First-principles data

HSE06 predicts that the (10-10) facet of InSbSe2 (R-3m, rhombohedral) (12.0 Å film) has a theoretical direct gap E_g,dir of 0.492 eV. PBEsol gives ruthenium substituting for vanadium (Ru_V) in gurimite (Ba3V2O8) (1 in 8) a substitution energy E_sub of 7.40 eV. r2SCAN predicts that Fe substituting for Rh (site 1 of 3) in Sc2Ir3Rh3B4 (P2/m) (1 in 6) (remark: doubtful: it includes the strain energy of another functional's geometry) has a substitution energy E_sub of 0.95 eV. r2SCAN+D3(BJ) predicts that a neutral Se vacancy (site 4 of 4) in Hf3TaS4Se4 (Cm) (24-atom cell, from the pure elements) has an E_form of 3.99 eV. r2SCAN+SOC gives YScN2 (R-3m, rhombohedral) (remark: doubtful: it includes the strain energy of another functional's geometry) an E_f of -2.03 eV atom⁻¹. WC predicts that MnP-type ZrTe (Pnma, orthorhombic) has an electronic DOS in a window of about ±0.4 eV centered on the Fermi energy of 0.482 states/eV per atom. PBEsol+DMFT predicts that the (1 0 0) facet of RhCoP (P4/nmm, tetragonal) (3.5 Å film) has a maximum long-time d-shell magnetic moment in the paramagnetic phase of 0.472 μB, a largest equal-time local magnetic moment of any d shell of 1.445 μB and a ratio of the quasiparticle effective mass to the band mass of 1.630. PBEsol gives the (1 1 0) facet of Pd2Cu (I4/mmm, tetragonal) (9.6 Å film) an electronic DOS in a window of about ±0.2 eV centered on the Fermi energy of 1.328 states/eV per atom. r2SCAN predicts that cobalt substituting for palladium (CoPd) (site 2 of 4) in Pd9AgSn2 (P4/mmm, tetragonal) (1 in 18) has a lattice parameter along the a axis of 3.981 angstrom, a lattice parameter c of 11.94 angstrom, an average bond length at the dopant site (12 nearest neighbors) of 2.810 angstrom and a volumetric strain based on volume per atom of -0.481 %. SevenNet-l3i5 (machine-learned potential) gives Ti2MnCo6As6 (R-3, rhombohedral) a polycrystalline transverse sound velocity of 1.667 km/s and an elastic Debye temperature θ_D of 230.8 K. HLE16 predicts that an isolated sheet of CdAt2 (P-3m1, trigonal) (3 layers) has a VBM depth below vacuum of 7.38 eV. mBJ predicts that Sn substituting for Li (site 1 of 3) in Li7TaO6 (R3) (1 in 14) has a net magnetic moment of the simulation cell (spin only) of 1 μB and a highest spin moment of any atom of 0.246 μB. PBEsol gives the (110) surface of Ca4FeO5 (I4/m) (10.4 Å film) an electronic DOS in a window of about ±0.2 eV centered on the Fermi energy of 0.238 states/eV per atom and a spin polarisation near the Fermi level of -71.29 %. r2SCAN+rVV10 predicts that chlorine substituting for bromine (ClBr) (next to 3 Mn) in a sheet of PbMn2Br6 (1 in 18) has a VBM depth below vacuum of 6.71 eV. HSE06 gives the (11-20) surface of Mg3Y2Au4 (P-3m1) (9.5 Å film) (remark: doubtful) an electronic DOS in a window of about ±0.2 eV centered on the Fermi energy of 0.466 states/eV per atom. r2SCAN predicts that the (0 1 0) facet of Pb5Sn2S7 (P-1, triclinic) (13.0 Å film) has a VBM depth below vacuum of 4.44 eV. PBEsol predicts that gallium substituting for tin (GaSn) in EuCdSn (P63mc, hexagonal) (1 in 12) has a spin polarisation near the Fermi level of 94.98 %, a net magnetic moment of the simulation cell (spin only) of 83.48 μB and a highest spin moment of any atom of 6.847 μB. r2SCAN+D3(BJ) predicts that neutral interstitial boron (B_i) in CaMg8Rh4 (C2/m, monoclinic) (26-atom cell, from the pure elements) (remark: doubtful: it includes the strain energy of another functional's geometry) has an E_form of 0.52 eV. PBEsol predicts that MnGaIn (Amm2, orthorhombic) has a lattice parameter along the a axis of 4.394 angstrom, a unit cell dimension b of 5.496 angstrom, a lattice parameter c of 8.862 angstrom, a density ρ of 7.432 g/cm3, an average nearest-neighbor distance of 2.567 angstrom and a mean bond length at the In site for 10-fold coordination of 2.866 angstrom. SevenNet-0 (machine-learned potential) predicts that scandium substituting for hafnium (ScHf) (15-fold site) in Hf2TiPd4As4 (P1, triclinic) (1 in 6) has a substitution energy E_sub of -0.68 eV. HSE12s gives the (1 0 0) facet of B19 TiPd (Pmma, orthorhombic) (9.1 Å film) an electronic DOS in a window of about ±0.2 eV centered on the Fermi energy of 0.820 states/eV per atom. PBEsol gives the (0 0 1) facet of SrSeO4 (I41/a, tetragonal) (9.1 Å film) a VBM depth below vacuum of 7.23 eV. HISS gives cadmium substituting for gallium (CdGa) in TiMo2GaC2 (P63/mmc, hexagonal) (1 in 8) an electronic DOS in a window of about ±0.4 eV centered on the Fermi energy of 0.325 states/eV per atom. PBEsol gives Li2SOH2 (Pmn21, orthorhombic) an E_f of -1.18 eV atom⁻¹. GFN1-xTB (tight binding) predicts that ordered Ge0.8Sn0.1Si0.1 (Cm, monoclinic) has an average volume per atom of 24.7 Å³/atom. HSE06 predicts that the (11-20) facet of MgHg2Zn2Te5 (R3m, rhombohedral) (4.5 Å film) has an average nearest-neighbor distance of 2.652 angstrom, a slab thickness d between the centres of the outermost atoms of 2.940 angstrom and a minimum interatomic distance of 2.583 angstrom. rVV10 gives HfZrTi2S8 (P-1, triclinic) a bulk modulus K of 41 GPa. r2SCAN+rVV10 predicts that neutral interstitial neon (Ne_i) in CdIn2GeO6 (R3, rhombohedral) (40-atom cell, from the pure elements) (remark: doubtful: it includes the strain energy of another functional's geometry) has an E_form of 2.11 eV. r2SCAN+D3(BJ)-ATM predicts that a neutral Ga vacancy (site 4 of 5) in In2Ga5AlP8 (P3m1) (48-atom cell) (remark: doubtful) has a net magnetic moment of the simulation cell (spin only) of 1 μB. MACE-MPA-0+D3(BJ) (machine-learned potential) predicts that C substituting for Se in Cu2ZnSnSe4 (I-42m) (1 in 16) has a substitution energy E_sub of 3.38 eV. PBEsol gives CoPdPt2Se6 (R-3, rhombohedral) a polycrystalline transverse sound velocity of 1.705 km/s and an elastic Debye temperature θ_D of 211.7 K. SevenNet-0 (machine-learned potential) predicts that the (001) surface of gamma-MnO2 (C2/m) (6.0 Å film) (remark: not the ground state) has a γ_surf of 0.55 J m-2.